## HfZrO4 (Pc), La on Zr's site next to a vacancy of O, an ordered alloy, in its lowest form at each charge
DD-r2SCAN results
remark: not checked against measurements
relaxation volume of the defect with charge 0: 8.2 Å^3

## bixbyite yttrium oxide, aluminum at an interstitial site, ground-state configuration along the migration path
DFT (PBEsol) results
remark: a rival form or path lies close; not checked against measurements
V_rel (q = +1, E_F = VBM): 9.3 Å^3
V_rel (q = +1, E_F = CBM): 13.4 Å^3

## beta-silicon carbide, tellurium–vacancy complex (Te_Si–V_Si), ground-state configuration along the migration path
DD-r2SCAN results
remark: a rival form or path lies close; not checked against measurements
V_rel (q = +1, E_F = VBM): -1.7 Å^3
V_rel (q = +1, E_F = CBM): -2.0 Å^3

## c-boron nitride, oxygen–silicon complex (O_N–Si_B), most favourable atomic arrangement for each defect charge
hybrid DFT (HSE06) results
remark: the pair may not be bound; not checked against measurements
V_rel (q = +2, E_F = VBM): 7.7 Å^3
V_rel (q = +2, E_F = CBM): 8.8 Å^3
slope of defect formation energy vs. (001) biaxial tensile strain, charge state +2, Fermi level at VBM: -303 meV/%
rate of change of the formation energy with uniaxial-stress tensile strain along [110], q = +2, Fermi energy at the valence band edge, lowest value over orientations: -167 meV/%
maximum strain derivative of the defect formation energy over orientations, uniaxial tension along [110], charge state +2, Fermi level at the VBM: -139 meV/%

## MgO (Fm-3m), Ga on Mg's site next to Ga on Mg's site, in its lowest form at each charge
DFT (r2SCAN) results
remark: not checked against measurements
relaxation volume of the defect with charge 0: 12.3 Å^3
lower bound over defect orientations of the formation energy change per unit tensile biaxial strain in the (001) plane, defect charge 0: -178 meV/%
upper bound over defect orientations of the formation energy change per unit tensile biaxial strain in the (001) plane, defect charge 0: -175 meV/%
minimum ∂E_form/∂ε over orientations, uniaxial tension along [110] with lateral relaxation, charge state 0: -102 meV/%
maximum ∂E_form/∂ε over orientations, uniaxial tension along [110] with lateral relaxation, charge state 0: -63 meV/%

## silver (Fm-3m, #225), substitutional Cd solute on the Ag site at a coherent (111) twin boundary
r2SCAN (VASP) results
defect relaxation volume away from the fault, in the bulk-like region: -2.8 Å^3

## c-silicon, platinum–fluorine complex (Pt_Si–Fᵢ), most favourable atomic arrangement for each defect charge
DD-r2SCAN results
relaxation volume of the defect with charge 0: 11.1 Å^3
lower bound over defect orientations of the formation energy change per unit tensile biaxial strain in the (001) plane, defect charge 0: -131 meV/%
upper bound over defect orientations of the formation energy change per unit tensile biaxial strain in the (001) plane, defect charge 0: 2 meV/%
minimum ∂E_form/∂ε over orientations, uniaxial tension along [110] with lateral relaxation, charge state 0: -133 meV/%
maximum ∂E_form/∂ε over orientations, uniaxial tension along [110] with lateral relaxation, charge state 0: 10 meV/%

## wurtzite aluminum nitride, titanium–zinc complex (Ti_Al–Zn_Al), most favourable atomic arrangement for each defect charge
hybrid DFT (HSE06) results
remark: not checked against measurements
V_rel (q = +1, E_F = VBM): 6.7 Å^3
V_rel (q = +1, E_F = CBM): 13.7 Å^3
slope of defect formation energy vs. (001) biaxial tensile strain, charge state +1, Fermi level at VBM: -114 meV/%
rate of change of the formation energy with uniaxial-stress tensile strain along [100], q = +1, Fermi energy at the valence band edge, lowest value over orientations: -43 meV/%
maximum strain derivative of the defect formation energy over orientations, uniaxial tension along [100], charge state +1, Fermi level at the VBM: -39 meV/%